transition-state theory on r2SCAN+rVV10 run on bare (0001) face of ruthenium, (2,4-dimethylpentadienyl)(ethylcyclopentadienyl)ruthenium adsorbed on a full inhibitor layer of pyridine (bound by pyridine → pyridine*; 2.5 per nm²), less one molecule per cell,, 1.57 nm² surface unit cell (remark: not checked against measurements; with estimated vibrations) finished: Arrhenius activation energy E_a,des for desorption of the intact molecule, T = 250 °C = 1.42 eV, lg(A/s⁻¹) for desorption of the undissociated molecule, T = 250 °C = 18.0, log10 of the rate constant for non-dissociative desorption in s⁻¹ at 150 °C = 1.0, log10 of the rate constant for non-dissociative desorption in s⁻¹ at 250 °C = 4.3, log10 of the rate constant for non-dissociative desorption in s⁻¹ at 350 °C = 6.5
harmonic transition-state theory on rev-vdW-DF2 run on the reaction CH3C(CH)CH2* → CH3C(CH)CH* + H* on Mo(110) (remark: this method missed its lab check on barriers) finished: log10 k_f(200 °C) in s⁻¹ = 10.3, log10 k_f(300 °C) in s⁻¹ = 10.9, log10 k_f(400 °C) in s⁻¹ = 11.3, log10 of the backward rate constant in site⁻¹ s⁻¹ at 300 °C and unit coverages = 5.6
ωB97X-D3(BJ) run on transition state of the gas-phase reaction RuO4 + SiH(OSiH3)3 → RuO2(OSi(OSiH3)3)(OH), singlet path; second reactant: a molecular model of a hydride; surface modeled: silica finished: bond-breaking H···Si distance = 1.56 Å, bond order (Mayer) of the H–Si bond undergoing cleavage = 0.68, H···O separation in the nascent bond = 1.59 Å, MBO of the forming H–O bond = 0.17, Si···O separation in the nascent bond = 2.35 Å, MBO of the forming Si–O bond = 0.26
transition-state theory on rev-vdW-DF2//r2SCAN+rVV10 run on H-capped silicon (100)-(2×1) surface, one H on each atom of the dimers, reaction Si-H* + TiI4 → Si-TiI3* + HI, 1.18 nm² supercell, gas pressure 10 Pa (remark: this method missed its lab check on sticking probabilities; with estimated vibrations) finished: log10(net TOF / s⁻¹) at 150 °C, without competing reactions = -15.9, log10(net TOF / s⁻¹) at 250 °C, without competing reactions = -13.1, log10(net TOF / s⁻¹) at 350 °C, without competing reactions = -11.2, log10(net TOF / s⁻¹) at 450 °C, without competing reactions = -9.8